First-principles data

Task: estimate the hybrid DFT (HSE06) result for rhombohedral Ba3SiS4O (R3m, rhombohedral) (at 0.5 GPa).
Answer: change in volume -1.207 %

Task: estimate the hybrid DFT (HSE06) result for tetragonal Ba4Bi2S (I4/mmm, tetragonal) (at 4.5 GPa).
Answer: change in volume -11.43 %